First-principles data

Within DFT (r2SCAN), CaIrAs (I41md) is found to have an interband contribution to ε2 at 3 eV of 7.6 and an interband contribution to ε2 at 5 eV of 5.0.